Simulation summary

Crystal & Symmetry & Case & Theory & Remark & Result \\
\hline
Se-site Ni in free-standing 2H-MoSe$_{2}$ single layer & - & - & HSE & such sites, shapes and spins missed their lab check & M$_{tot}$ (spin only, q = +1) 1 Bohr magnetons; nearest-neighbour Ni–Mo distance in charge state +1 2.62 Å; Bader net charge on nickel in charge state +1 0.17 e; nearest-neighbour Ni–Mo distance in charge state 0 2.54 Å; Bader net charge on nickel in charge state 0 0.09 e; nearest-neighbour Ni–Mo distance in charge state -1 2.59 Å \\
the gas-phase ligand exchange RhH(CO)4 + AlCl3 → RhCl(CO)4 + AlHCl2 & - & - & ωB97M-V//ωB97X-D3(BJ) & not checked against measurements & heat of reaction ΔH at 298 K 138.1 kJ mol⁻¹; ΔG of reaction at 100 °C and 1 bar 134.1 kJ mol⁻¹; ΔG of reaction at 200 °C and 1 bar 133.1 kJ mol⁻¹; ΔG of reaction at 300 °C and 1 bar 132.2 kJ mol⁻¹; ΔG of reaction at 400 °C and 1 bar 131.2 kJ mol⁻¹ \\
SiI$_{2}$CH$_{3}$* → SiICH$_{3}$* + I* on the Si-terminated tetragonal MoSi$_{2}$(112) surface & - & - & optB88-vdW//rev-vdW-DF2 & the same calculation in rev-vdW-DF2 missed its lab check & barrier height from the adsorbed reactant to the transition state 0.43 eV \\
bare W(110) & - & reaction Ta(NtBu)(NMe2)3 → Ta(NtBu)(NMe2)2* + NMe2* (Ta(NtBu)(NMe2)3 = (tert-butylimido)tris(dimethylamido)tantalum) at a full inhibitor layer of (dimethylamino)trimethylsilane (bound by SiMe3(NMe2) → SiC5H14N* + ½ H2; 2.0 per nm²), less one molecule per cell,, 1.48 nm² cell, gas at 10 Pa & transition-state theory on optB88-vdW//r²SCAN+rVV10 & not checked against measurements; with estimated vibrations & Arrhenius activation energy referenced to the adsorbed state at 250 °C 0.61 eV; log10(k/s⁻¹) from the adsorbed state at 250 °C 7.2; log k$_{b}$ (base 10, backward reaction, s⁻¹) at 250 °C 7.0; log10 of the forward turnover frequency in s⁻¹ at 250 °C, neglecting the reverse reaction 4.1 \\
interstitial F in loosely packed, low-density amorphous InGaZnO$_{4}$ (5.24 g/cm³) & - & fluoride site in the -1 state, F–cation distances 2.21 Å (Zn), 2.22 Å (In), 2.63 Å (In), E$_{F}$ at the CB edge, vs. ½F$_{2}$ & HISS & a learned potential made the glass; not checked against measurements; one site in one model & energy of formation for charge state -1 -3.98 eV \\
H penetration into NiAl(110) (Al/Ni termination) & - & 10.0 hydrogen adatoms per square nanometer (7 per cell), all left on the surface but the most weakly bound, which moves from its best surface site to its best buried site no deeper than 2.15 Å & rev-vdW-DF2 & not checked against measurements & overall classical barrier height (ZPE excluded) 1.02 eV; zero-point energy correction to the barrier 0 eV; frequency prefactor evaluated at 300 °C 7.9e+12 s⁻¹ \\
ZrAl & Cmcm, No. 63 & single Al self-diffusion hop by the vacancy mechanism, 4.27 Å hop along (0, 0, 1) in fractional coordinates & r²SCAN + a wind-force scattering model & this method missed its lab check; rough, as its electronic state may switch along the path; not relaxed in its magnetic state; another atom leaves its site on the way; the calculated sign isn't robust; its sign is often wrong in transition metals & K (= Z*$_{w}$·ρ, j ∥ jump direction, negative along the electron flow) -43 uOhm cm \\
amorphous Si$_{2}$N$_{2}$O surface with 1.7 NH$_{2}$/nm², 3.4 OH/nm² and 3.4 NH/nm² & - & etch step (*NH)(*O)SiF2 + HF(g) + HF(g) → (*O)SiF3···*NH2 + HF(g) (HF adding across the Si-N back bond, with a second HF as the proton's relay; once the site has reacted with 1 HF), reaction at the Si initially bound to F, F, O and N at 1.58, 1.60, 1.62 and 1.68 Å, respectively, 1.18 nm² slab cell & r²SCAN+rVV10 & not checked against measurements; one patch of a glass that a learned potential made; one site of one small amorphous model; the surface is metastable, as it has a lower form & ΔE$_{ads}$ of the co-adsorbed reactant pair (negative if favorable) -1.33 eV; E(separated products) − E(separated reactants) at the best site found -0.55 eV \\
P21/c monoclinic ZrO$_{2}$ with 6.25% Gd and 3.12% Si cation-site substitution and 1.56% compensating O-site vacancies & - & cell and ions relaxed to zero stress, single Zr$_{29}$Gd$_{2}$SiO$_{63}$ SQS cell & HSE & - & average low-frequency dielectric constant at constant strain 19.3; smallest principal value of ε$_{r}$^S (static) 16.7; intermediate principal component of the static permittivity tensor (clamped) 19.3; largest principal static dielectric constant at fixed strain 22.0 \\
vinyltrimethylsilane adsorbed on hydroxylated α-Al2O3(0001), with 15.3 bridging OH per nm² & - & intact molecule, surface coverage 0.73 nm^-2 & ωB97M-V//r²SCAN+rVV10 & not checked against measurements & E$_{slab}$+ads − E$_{slab}$ − E$_{ads}$,free -0.62 eV \\
Cu$_{2}$O(100) with 5.6 bridging OH per 100 Å² (model for the native oxide on copper) & - & reaction [C6H6N]* + MoCl5 → Cl* + [C6H6N]MoCl4 at a full inhibitor layer of aniline (bound by aniline + OH* → C6H6N* + H2O; 4.2 per nm²), 1.43 nm² supercell & HSE06-D3(BJ)//r²SCAN+rVV10 & not checked against measurements; a surface atom is drawn up, over an unknown barrier; in the adsorbed product the ligand only bridges to the surface; other bonds change too & ΔE$_{rxn}$ (separated reactants → adsorbed products) 0.58 eV \\
formation of the AsOBr⁺/O⁻ ion pair in electron collisions with free AsO$_{2}$Br molecules & - & - & B2GP-PLYP-D3(BJ)//ωB97X-D3(BJ) & not checked against measurements & thermodynamic threshold (T = 0 K) 12.08 eV \\
CHCHCC/β-Mo$_{2}$N(001) (mixed Mo/N termination) & - & - & optB88-vdW//rev-vdW-DF2 & the same calculation in rev-vdW-DF2 missed its lab check & formation energy referenced to gas-phase CH$_{4}$ and H$_{2}$ 4.24 eV \\
the gas-phase dissociative electron attachment e⁻ + Ti(NCO)4 → Ti(NCO)3⁻ + NCO & - & - & PBE0-D3(BJ)//ωB97X-D3(BJ) & not checked against measurements & thermodynamic threshold (T = 0 K) 2.05 eV \\
4H-carborundum & - & pair made of a Mg-for-Si substitution and an As-for-Si substitution, 4H polytype, charge +1, Cs symmetry, local vibrational mode: the highest of 4, mostly of atoms other than the defect's Mg, in a phonon gap & PBEsol at r²SCAN's lattice & its lab check passed, but had no case like this & harmonic frequency 675 cm⁻¹ \\
α-cristobalite SiO2(101) with 4.9 single silanols per nm² & - & C atom (bonded to 3 H and C; one of 6 alike) of intact adsorbed Al(OiPr)3, coverage 0.61 per nm² & r²SCAN+rVV10 & - & C–H bond length 1.09 Å; C–C bond length 1.52 Å; height along the surface normal, measured from the adsorbate-free slab's topmost heavy atom 2.1 Å \\
(110) face of silicon in which every outermost atom carries one hydrogen atom & - & reaction GeH4 → GeH3* + H* (opening one of the surface's Si-Si bonds), 1.25 nm² supercell, gas pressure 10 Pa & transition-state theory on rev-vdW-DF2//r²SCAN+rVV10 & this method missed its lab check on sticking probabilities; with estimated vibrations & log10(k/s⁻¹) from the adsorbed state at 250 °C -10.9 \\
O interstitial in amorphous In-Ga-Zn-O (In:Ga:Zn = 4:1:1) & - & E$_{F}$ = E$_{c}$, μ = ½E(O$_{2}$), O_a–O_b peroxo species when q = 0, r(O_a–Zn) = 2.04 Å, r(O_a–In) = 2.20, 2.46 Å, r(O_b–In) = 2.10, 2.35 Å & HSE & a learned potential made the glass; not checked against measurements, and a related check on crystals missed; a single hole may be bound too weakly; one site in one model & energy of formation for charge state -1 0.77 eV \\
amorphous phase of In-Ga-Zn-O with 1:3:2 cation stoichiometry & - & O atom (bonded to 2 Ga and 1 Zn; 3.58 Å from the defect) at an O vacancy holding one H (charge -1; as H on metal; the missing O was bonded to 2 In and 1 Ga; nearest metals In at 1.4 Å, In at 1.8 Å, Ga at 2.3 Å, Zn at 3.4 Å and Zn at 3.4 Å) & HSE06 on r²SCAN geometries & such values missed their lab check; a learned potential made the glass; metals trap two of the electrons, and in HSE06 such forms are almost never as stable as charge +1 & C_Q(¹⁷O) 5.71 MHz \\
adsorbed CH$_{2}$NH on the Si termination of C49-TiSi$_{2}$(021) (indexed with a < c < b) & - & - & r²SCAN+rVV10//rev-vdW-DF2 & the same calculation in rev-vdW-DF2 missed its lab check; the surface itself rearranges & chemisorption or physisorption energy (negative if bound) -2.12 eV; reaction energy to form it from the gases CH$_{4}$, NH$_{3}$ and H$_{2}$ 0.56 eV \\
a-La$_{2}$O$_{3}$/a-SiO$_{2}$ interface with a nearby oxygen vacancy & - & 0.3 Å into the amorphous SiO2 from interface 1, total charge +1, reaction: H in the O vacancy → the vacancy + H on a nearby anion & HISS & one path at one site in one model; not checked against measurements & forward energy barrier 2.11 eV; backward barrier 0.20 eV; energy difference between final and initial states, E$_{f}$ − E$_{i}$ 1.91 eV \\
Ta$_{3}$AlC$_{2}$ & P6$_{3}$/mmc, No. 194 & crystal structure from r2SCAN & LAK + Boltzmann transport with a constant mean free path & not checked against measurements & transverse ordinary magnetoresistance Δρ/ρ$_{0}$ (three-axis mean, B × mean free path = 100 T·nm) 8.8 %; transverse ordinary magnetoresistance Δρ/ρ$_{0}$ (three-axis mean, B × mean free path = 1000 T·nm) 290 %; orbital contribution to the longitudinal magnetoresistance at Bλ = 100 T nm, averaged over x, y and z 2.3 %; orbital contribution to the longitudinal magnetoresistance at Bλ = 1000 T nm, averaged over x, y and z 20 % \\
first TS of the aqueous Ge(OH)$_{3}$-OGe(OH)$_{3}$ + NH$_{3}$ reaction (Ge-O bond breaking, cluster model of GeO$_{2}$) & - & 3 further explicit waters, etchant at 1 mol/L, associative path; at this point: Ge-N forms & B3LYP-D4/C-PCM & - & length of the Ge–O bond to the leaving group 1.774 Å; modulus of the imaginary frequency ω$_{i}$ 146 cm⁻¹; bond-forming Ge–N distance 2.818 Å; angle θ between the incipient bond and the bond to the leaving group (LG) 79 ° \\
amorphous HfO$_{2}$ with 6.7 OH/nm² & - & tetrakis(tert-butoxo)hafnium adsorbed on a full inhibitor layer of bis(dimethylamino)dimethylsilane (bound by SiMe2(NMe2)2 + H* → SiC4H12N* + C2H7N; 1.7 per nm²), less one molecule per cell,, 1.19 nm² supercell & transition-state theory on HSE06-D3(BJ)//r²SCAN+rVV10 & not checked against measurements; crowded by its periodic images; one patch of a glass that a learned potential made; with estimated vibrations & k$_{B}$ T² d ln k$_{des}$/dT for molecular desorption at 250 °C 1.55 eV; log10 k$_{des}$ (k$_{des}$ in s⁻¹) for desorption of the intact molecule at 150 °C 2.4; log10 k$_{des}$ (k$_{des}$ in s⁻¹) for desorption of the intact molecule at 250 °C 5.9; log10 k$_{des}$ (k$_{des}$ in s⁻¹) for desorption of the intact molecule at 350 °C 8.3 \\